Simulation summary

Calculations on ZrNb3In2C2 [P3m1] with r2SCAN meta-GGA yield a modulus of rigidity of 100 GPa and a modulus of elasticity of 248 GPa.
With r2SCAN meta-GGA, we obtain for Ti₅Au₂C₃ [No. 166] a modulus of rigidity of 78 GPa and a modulus of elasticity of 206 GPa.
With r2SCAN meta-GGA, we obtain for La₂Cu₂Sn [No. 65] a modulus of rigidity of 23 GPa and a modulus of elasticity of 61 GPa.
With r²SCAN+U, we obtain for La₂MgNiO₆ [No. 148] a modulus of rigidity of 76 GPa and a modulus of elasticity of 199 GPa.
With r2SCAN meta-GGA, we obtain for Ti₂TaSn [No. 63] a modulus of rigidity of 64 GPa and a modulus of elasticity of 168 GPa.
Calculations on Nb5Se4 [I4/m] with r2SCAN meta-GGA yield a modulus of rigidity of 54 GPa and a modulus of elasticity of 141 GPa.
With r2SCAN meta-GGA, we obtain for ScCuCd₂ [No. 139] a modulus of rigidity of 24 GPa and a modulus of elasticity of 64 GPa.
With r2SCAN meta-GGA, we obtain for Ba₃Fe₃SbSi₂O₁₄ [No. 150] a modulus of rigidity of 39 GPa and a modulus of elasticity of 103 GPa.